Calculated properties

Rh2IrSe6 (C2/m); r²SCAN; colour CIELAB (L*): 77; colour CIELAB (a*): -2; colour CIELAB (b*): 0.00; colour CIELAB (C*): 2
orthorhombic Hf4AuC2 (Cmcm); r²SCAN; colour CIELAB (L*): 70; colour CIELAB (a*): 7; colour CIELAB (b*): 3; colour CIELAB (C*): 8
Sc3Mg4Al (Immm); r²SCAN; colour CIELAB (L*): 85; colour CIELAB (a*): -2; colour CIELAB (b*): 7; colour CIELAB (C*): 7
orthorhombic Ca3Au2Ge3 (Cmcm); r²SCAN; colour CIELAB (L*): 74; colour CIELAB (a*): -3; colour CIELAB (b*): -3; colour CIELAB (C*): 4
orthorhombic ScPtB4 (Pbam); r²SCAN; colour CIELAB (L*): 69; colour CIELAB (a*): 0.00; colour CIELAB (b*): -3; colour CIELAB (C*): 3
orthorhombic Sc3Pd4Zn4 (Immm); r²SCAN; colour CIELAB (L*): 83; colour CIELAB (a*): 0.00; colour CIELAB (b*): 10; colour CIELAB (C*): 10
hexagonal HfTiSnC (P-6m2); r²SCAN; colour CIELAB (L*): 74; colour CIELAB (a*): 0.00; colour CIELAB (b*): -2; colour CIELAB (C*): 2
Hf3CuO (Cmcm); r²SCAN; colour CIELAB (L*): 76; colour CIELAB (a*): 0.00; colour CIELAB (b*): 2; colour CIELAB (C*): 3
rhombohedral AgHf4N3 (R-3m); r²SCAN; colour CIELAB (L*): 83; colour CIELAB (a*): 6; colour CIELAB (b*): -2; colour CIELAB (C*): 6
monoclinic IrPd2Pt3 (C2/m); r²SCAN; colour CIELAB (L*): 90; colour CIELAB (a*): 0.00; colour CIELAB (b*): 3; colour CIELAB (C*): 3
BaRhCu (P-6m2); r²SCAN; colour CIELAB (L*): 73; colour CIELAB (a*): 1; colour CIELAB (b*): 0.00; colour CIELAB (C*): 1
trigonal Mg6IrPd2 (P-3m1); r²SCAN; colour CIELAB (L*): 84; colour CIELAB (a*): -2; colour CIELAB (b*): 5; colour CIELAB (C*): 5
orthorhombic BaAu10Sb (Pmmm); r²SCAN; colour CIELAB (L*): 80; colour CIELAB (a*): 2; colour CIELAB (b*): 7; colour CIELAB (C*): 7
orthorhombic Mg2RhIn5 (Cmcm); r²SCAN; colour CIELAB (L*): 89; colour CIELAB (a*): 0.00; colour CIELAB (b*): 2; colour CIELAB (C*): 2
tetragonal FeRh4AgGa2 (P4/mmm); r²SCAN; colour CIELAB (L*): 80; colour CIELAB (a*): 0.00; colour CIELAB (b*): 2; colour CIELAB (C*): 2
tetragonal Sr2Pd3ZnAl4 (P-4m2); r²SCAN; colour CIELAB (L*): 88; colour CIELAB (a*): -3; colour CIELAB (b*): 7; colour CIELAB (C*): 8